Simulation summary

N_O in α-Al2O3 (charge +2, spin 1/2, about C1 symmetry, nucleus: Al with 6 O at 1.84 to 2.04 Å, 2.88 Å from the atom with the most spin) was studied in r2SCAN on HSE06 geometries, where its aluminum-27 nuclear quadrupole coupling eQV_zz/h equals 5.91 MHz and its Voronoi spin population of the atom equals 0.008 electrons.